Mn at the Σ9 (221)[1-10] symmetric tilt grain boundary in fcc Rh, substituting on the most open Rh site, one solute atom per 0.87 nm² by DFT-r2SCAN (remark: this method missed its lab check) → segregation energy relative to a substitutional site in bulk Rh (negative = favorable segregation) -0.04 eV